We ran r2SCAN meta-GGA on an additional F atom in a-Ru70Ta30 (in one cell, at the most stable site, with nearby atoms Ta 2.16, Ta 2.20, Ta 2.24, Ru 2.29 Å away) (remark: a most stable site has a host atom moved to another place, and a lower one may have been missed; a learned potential made the glass) and found that its Bader charge on F is -0.82 e, its estimated fluorine partial volume v_F is 8.4 Å³ and its largest displacement magnitude among host atoms (on Ru) is 3.19 Å.